Computed values

We ran HSE06 on r²SCAN geometries on a periodically ordered alloy containing 1 Ti_Ge per 16 Ge lattice sites in Ge (Fd-3m) (charge-neutral Ge15Ti cell with F-43m symmetry, under [111] uniaxial tensile stress, remaining stresses zero) (remark: not checked against measurements; a rough estimate, from a coarse k-mesh; earlier instabilities weren't tested) and found that its ideal tensile strength (estimated at r2SCAN's peak strain) is 13.2 GPa.
We ran PBE0-D3(BJ)//ωB97X-D3(BJ) on the dissociation of gas-phase CH2FCHF on electron capture into neutral F and a loose fragment complex of overall formula CH2FCH⁻ (parent molecule: 1,2-difluoroethyl radical) (remark: not checked against measurements) and found that its thermochemical threshold energy at 0 K is 3.26 eV.
When a C vacancy defect adjacent to a P-for-Si substitution in 4H-SiC (P6_3mc) (lowest formation energy configuration for each q) is calculated with DD-r²SCAN (remark: its two charges lie on unlike sites or axes; not checked against measurements), the transition level above valence band (+1/0) is 2.25 eV, the pressure coefficient of the transition level's height above the valence band (+1/0) is -1 meV/GPa and the pressure coefficient of the transition level's depth below the conduction band (+1/0) is 4 meV/GPa.
When boron-doped wurtzite AlN (8.33% of cation sites) (fully relaxed, single Al44B4N48 SQS) is calculated with r²SCAN+rVV10, the longitudinal sound speed along c at open circuit is 11.25 km/s.
When the aqueous cleavage of the Si-O bond of SiF2-O in the ring SiF2O(SiH2O)3 (a cluster model of SiO2) by F⁻ (3 added explicit waters, c(etchant) = 1 mol/L, along the associative path) is calculated with ωB97M-V/SMD//B3LYP-D4 (remark: this method missed its lab check), the electronic energy of the reactant complex relative to the separated reactants is -62.4 kJ/mol, the electronic energy of the first transition state relative to the separated reactants (Si-F forms) is -61.5 kJ/mol, the electronic energy of the first intermediate relative to the separated reactants (adduct) is -100.4 kJ/mol, the electronic energy of the second transition state relative to the separated reactants (Si-O forms) is -77.2 kJ/mol, the electronic energy of the second intermediate relative to the separated reactants (adduct) is -96.5 kJ/mol and the electronic energy of the third transition state relative to the separated reactants (3 H transfers) is -49.7 kJ/mol.
When HBr on non-crystalline SiO2 with 4.1 F per nm² (molecularly adsorbed at 0.69 per nm²) is calculated with rev-vdW-DF2//r²SCAN+rVV10 (remark: not checked against measurements; one small patch, and a learned potential made the glass; the surface is metastable, as it has a lower form), the adsorption energy (negative if bound) is -0.26 eV.
We ran r²SCAN+rVV10 on a lone Ru ad-atom on Ir(111) (not reacted with the substrate) (remark: this method missed its lab check) and found that its binding energy against the free atom (positive if bound) is 4.95 eV.
When an O atom (bonded to 3 In and 1 Ga; 3.54 Å from the defect) at an O vacancy holding one H (charge -1; as H on metal; the missing O was bonded to 2 In and 1 Zn; nearest metals In at 2.0 Å, In at 2.1 Å, Zn at 2.7 Å, Zn at 3.5 Å and In at 3.6 Å) in a-InGaZnO4 at a low density of 5.53 g/cm³ is calculated with DFT (r2SCAN) (remark: such values missed their lab check; a learned potential made the glass; it may ionize in a larger cell; metals trap two of the electrons, and in HSE06 such forms are almost never as stable as charge +1), the quadrupole coupling C_Q of ¹⁷O is -2.46 MHz and the field-gradient asymmetry η is 0.28.
When Ag_6 cluster on the clean GaN(10-10) surface (not reacted with the substrate) is calculated with DFT (PBEsol) (remark: the same calculation in r2SCAN+rVV10 missed its lab check; a larger cell may hold a lower, longer shape), the energy of the heaped or upright form less the flat-lying form is -0.16 eV.
We ran r²SCAN ΔSCF on r²SCAN+rVV10 geometries on a C atom (bonded to O, and to 3 Mo of the surface) of intact adsorbed CO on pristine Mo(110) (surface coverage 0.89 nm⁻²) and found that its core-level C 1s binding energy (from the Fermi level, calibrated to one measured line) is 284.57 eV.
We ran rev-vdW-DF2 on r²SCAN+rVV10 geometries on an individual Kr atom on a suspended, defect-free hexagonal bilayer SiO2 membrane (remark: r2SCAN+rVV10 missed its lab check on the few such cases measured; partly strain, at r2SCAN+rVV10's lattice constant) and found that its energy relative to the free gas (at the transition state for passing through) is 1.83 eV, its barrier to pass through the sheet from its physisorption well is 1.95 eV and its barrier from its well within the opening to the highest point of its way through is 1.49 eV.
When the reaction cyclo[CH(SiCl)CHCHCHCH]* → (Cp)* + SiCl* on Ni/Si-terminated NiSi(010) (axes b < a < c) is calculated with optB88-vdW//rev-vdW-DF2 (remark: not checked against measurements), the reaction energy (each species adsorbed separately) is -0.23 eV.
When a Sb-for-N substitution in AlN (charge state 0) is calculated with DFT (r2SCAN) (remark: such values missed their lab check), the initial-state N 1s binding-energy shift from the perfect crystal (mean over 3 atoms 3.2 Å from the defect's centre, the lower in value of 2 sorts there) is -0.25 eV, the initial-state N 1s binding-energy shift from the perfect crystal (mean over 6 atoms 3.2 Å from the defect's centre, the higher in value of 2 sorts there) is -0.09 eV, the initial-state N 1s binding-energy shift from the perfect crystal (one atom 3.3 Å from the defect's centre) is -0.03 eV and the initial-state N 1s binding-energy shift from the perfect crystal (one atom 4.8 Å from the defect's centre) is 0.57 eV.
We ran DFT (r2SCAN) on an O atom (bonded to 3 In; 3.61 Å from the defect) at interstitial H (charge -1; as H on metal; nearest metals Zn at 1.8 Å, In at 1.9 Å, Ga at 2.9 Å, Zn at 3.1 Å and In at 3.1 Å) in In-Ga-Zn oxide (amorphous, 3:2:1 metal atomic ratio) (remark: not checked against measurements; a learned potential made the glass; usually not the lowest form at this charge; without the cell's charged background, about 0.2 eV higher per unit of positive charge; with the core hole its sign may differ) and found that its initial-state O 1s binding-energy shift (relative to its element's mean in the defect-free film) is -0.20 eV and its initial-state O 1s binding-energy shift (relative to the same atom without the defect) is -0.04 eV.
We ran scalar-relativistic Hartree-Fock on a neutral K atom interacting with a neutral Pt atom in vacuum (collision: head-on, energy: CM frame, electronic state: lowest found) (remark: not checked against measurements) and found that its distance of closest approach (at 300 eV) is 0.854 Å, its distance of closest approach (at 1000 eV) is 0.623 Å and its distance of closest approach (at 3000 eV) is 0.4393 Å.
We ran ωB97M-V/SMD//B3LYP-D4 on silicon–carbon bond cleavage by the F⁻ ion in water for SiC or SiCO modeled as the cluster Si(OH)3-CH2SiH3 (4 added explicit waters, c(etchant) = 1 mol/L, along the associative path) (remark: this method missed its lab check) and found that its gas-phase electronic part of the Gibbs energy barrier at 25 °C is -19.9 kJ/mol, its continuum solvation part of the Gibbs energy barrier at 25 °C is 93.8 kJ/mol, its zero-point part of the Gibbs energy barrier at 25 °C is 5.5 kJ/mol, its thermal enthalpy part of the Gibbs energy barrier at 25 °C is -2.4 kJ/mol and its entropic (-TΔS) part of the Gibbs energy barrier at 25 °C is 59.5 kJ/mol.
When CaTl3 (Pm-3m) (r2SCAN structure) is calculated with PBEsol + Boltzmann transport with a constant relaxation time (remark: the same calculation in r2SCAN missed its lab check on Hall coefficients for a constant mean free path), the ordinary weak-field Hall coefficient at 295 K (negative if electron-like) is -0.938 ×10⁻¹⁰ m³/C.
When trihydrido(trimethylamine)aluminium adsorbed on bare Ru(0001) surface (1.01 nm² of surface per supercell) is calculated with r²SCAN+rVV10, the change in the cell's dipole moment on adsorption (positive if its positive end points outward) is 1.33 e Å, the change in work function on adsorption is -2.41 eV, the zero-point correction to the adsorption energy is 0.04 eV and the harmonic entropy of adsorption (250 °C, 1 bar) is -179 J/(mol K).
When a neutral Fe atom interacting with a neutral Cs atom in vacuum (lowest electronic state found, interaction energy divided by the bare nuclear Coulomb repulsion) is calculated with scalar-relativistic r²SCAN (remark: not checked against measurements), the screening function (1.3 Å apart) is 0.00261, the screening function (1.4 Å apart) is 0.00181, the screening function (1.5 Å apart) is 0.00125, the screening function (1.6 Å apart) is 0.000852, the screening function (1.8 Å apart) is 0.000399 and the screening function (2 Å apart) is 0.000177.
We ran CCSD(T)//PBE0-D3(BJ) on the gas-phase reaction Se(NEtMe)2 + NH3 → Se(NH2)(NEtMe) + HNEtMe (remark: not checked against measurements) and found that its reaction enthalpy at 298 K is 16.8 kJ/mol.
When an O atom (neighbours Ga at 1.89 Å (which has 4 O), Zn at 1.99 Å (4 O), Ga at 1.99 Å (4 O), In at 2.29 Å (5 O); 2.43 Å from the defect) at interstitial H (charge -1; as H on metal; nearest metals Ga at 1.7 Å, In at 2.1 Å, In at 2.4 Å, Zn at 2.8 Å and In at 3.0 Å) in amorphous In-Ga-Zn oxide (In:Ga:Zn = 1:2:1) is calculated with DFT (r2SCAN) (remark: such values missed their lab check; a learned potential made the glass; usually not the lowest form at this charge; includes a lasting rearrangement of the glass), the quadrupole coupling C_Q of ¹⁷O is -2.93 MHz and the field-gradient asymmetry η is 0.46.
When α-PbO2-type TiO2 with 2 B for Ti and 1 O vacancy in 16 formula units (lowest arrangement found, stress-free) is calculated with r²SCAN+rVV10 (remark: this method missed its lab check; these methods wrongly put other TiO2 phases below rutile; the α-PbO2-type cell's phonons weren't tested), the energy relative to the rutile phase is 9.1 meV per formula unit.
We ran LAK on r²SCAN geometries on an O atom (of a hydroxyl; neighbours Zn at 2.09 Å (which has 4 O), In at 2.32 Å (6 O), In at 2.39 Å (5 O); H at 0.968 Å; 0.97 Å from the defect) at interstitial H (charge +1; as a hydroxyl; nearest metals Zn at 2.6 Å, In at 2.7 Å, In at 2.7 Å, In at 2.9 Å and Zn at 2.9 Å) in amorphous In-Ga-Zn oxide (In:Ga:Zn = 5:1:6) (remark: such values missed their lab check; a learned potential made the glass) and found that its quadrupole coupling C_Q of ¹⁷O is -7.18 MHz and its field-gradient asymmetry η is 0.36.
We ran rev-vdW-DF2 on an adatom of Ru on free-standing monolayer 2H-WS2 (remark: not checked against measurements) and found that its formation energy when neutral (from hcp Ru) is 4.28 eV.
We ran harmonic transition-state theory on r²SCAN+rVV10//rev-vdW-DF2 on the reaction SiHCl2* → SiHCl* + Cl* on Si-terminated tetragonal MoSi2(112) (remark: the same calculation in rev-vdW-DF2 missed its lab check on barriers; no saddle, as the path falls straight to the products) and found that its log10 of the forward rate constant in s⁻¹ (200 °C) is 10.3, its log10 of the forward rate constant in s⁻¹ (300 °C) is 10.7, its log10 of the forward rate constant in s⁻¹ (400 °C) is 11.0 and its log10 of the backward rate constant in s⁻¹ (300 °C, per site at unit coverages) is 6.8.
When the gas-phase reaction SiH3CH2CHCH2 → CH3CHCH2 + SiH2 is calculated with rev-vdW-DF2//PBE0-D3(BJ) (remark: not checked against measurements), the reaction enthalpy at 298 K is 220.5 kJ/mol.
We ran DFT (r2SCAN) on orthorhombic K (Cmcm) (crystal structure from r²SCAN, cell edges a, b, c in order of increasing length) (remark: in the main functional it relaxed into a higher symmetry) and found that its ballistic conductance per area (across the (001) plane) is 0.325 ×10¹⁵ S/m², its ballistic conductance per area (across the (100) plane) is 0.326 ×10¹⁵ S/m², its ballistic conductance per area (across the (010) plane) is 0.326 ×10¹⁵ S/m², its ballistic conductance per area (across the (110) plane) is 0.326 ×10¹⁵ S/m², its ballistic conductance per area (across the (101) plane) is 0.327 ×10¹⁵ S/m² and its ballistic conductance per area (across the (011) plane) is 0.326 ×10¹⁵ S/m².
We ran scalar-relativistic r²SCAN on an isolated pair of neutral Sn and Pb atoms (lowest electronic state found, spin-unrestricted) and found that its expectation value of S² (0.9 Å apart) is 2.00, its expectation value of S² (1 Å apart) is 0.00, its expectation value of S² (1.1 Å apart) is 0.00, its expectation value of S² (1.2 Å apart) is 0.00, its expectation value of S² (1.3 Å apart) is 0.00 and its expectation value of S² (1.4 Å apart) is 0.00.
When a C-for-O substitution in MgO (charge +2, spin 1, about C2v symmetry, nucleus: Mg with 5 O at 1.90 to 2.16 Å and 1 C at 2.10 Å, 2.1 Å from the atom with the most spin, mean of 2 alike) is calculated with hybrid DFT (HSE06) (remark: this charge is never the stable one; the isotropic part lacks core polarization), the isotropic ²⁵Mg hyperfine coupling a is 1.00 MHz and the axial ²⁵Mg hyperfine coupling b (A∥ = a + 2b) is -0.81 MHz.
We ran LAK on r²SCAN geometries on a Ga atom (bonded to 5 O; to 4 O without the defect; 2.96 Å from the defect) at an O vacancy holding one H (charge -1; as H on metal; the missing O was bonded to 3 Ga; nearest metals Ga at 1.5 Å, Ga at 1.7 Å, Ga at 1.9 Å, Ga at 3.3 Å and Ga at 3.5 Å) in gallium zinc oxide (amorphous, 5 Ga per 1 Zn) (remark: such values missed their lab check; a learned potential made the glass; metals trap two of the electrons, and in HSE06 such forms are almost never as stable as charge +1; the sign means little, as η is near 1) and found that its quadrupole coupling C_Q of ⁷¹Ga is -21.2 MHz.
We ran r²SCAN+rVV10 on ZrO2:La (Pca2₁, 6.25% cation-site substitution, 1.56% of O sites vacant for charge balance) (single-domain (111) epitaxial film at 0% in-plane biaxial strain, single Zr30La2O63 SQS, 1 ∥ long axis, 3 ∥ polarization defined relative to the fluorite phase) (remark: not checked against measurements) and found that its elastic constant C44 is 82 GPa, its elastic constant C55 is 76 GPa and its elastic constant C66 is 107 GPa.
We ran ωB97M-V//r²SCAN+rVV10 on NH/hydroxylated m-HfO2(-111), OH density 2.3 nm⁻² terminal and 2.3 nm⁻² bridging (molecularly adsorbed at 0.76 per nm²) (remark: not checked against measurements) and found that its adsorption energy (negative if bound) is -2.05 eV.